MoH2 adsorbed on Si-terminated hexagonal MoSi2(10-11) / rev-vdW-DF2 (remark: the surface itself rearranges; an adsorbed atom has sunk below the surface) / nearest surface Si distance from adsorbate Mo: 2.35 Å / shortest Mo(adsorbate)–Mo(surface) bond length: 2.60 Å / nearest surface Si distance from adsorbate H: 1.88 Å / nearest surface Mo distance from adsorbate H: 1.84 Å / largest Mo-H bond length inside the adsorbate: 1.91 Å